Calculated properties

With a mean-field microkinetic model on r2SCAN+rVV10//rev-vdW-DF2 (worse than guessing on published processes), we obtain for thermal atomic layer deposition of PtSi from sequential PtCl₂(CO)₂ and SiH₄ pulses on the silicon-terminated PtSi(011) surface (lattice parameters b < a < c) (doses: 10 Pa for 2 s then 100 Pa for 10 s, with 5 s purges) (remark: this model missed its lab check; growth from the precursor alone may be false; the model has no sink for the precursor's carbon, so any that stays limits growth; some by-products' volatility is assumed; saturation is unsure, as dense layers rebuild the surface; self-limited growth, with solid SiC favoured) a net Pt atom uptake per ALD cycle at 300 °C of 3.0 atoms/nm² and a net Si atom uptake per ALD cycle at 300 °C of 3.0 atoms/nm².